Computed values

With HSE06, we obtain for orthorhombic Be5Sb2Te4 [Pnma, no. 62] a calculated band gap of 0.96 eV.
Calculations on the cubic Nb4Mn3Fe(211) surface [Im-3m, no. 229] with r²SCAN yield a surface energy of 2.75 J/m2.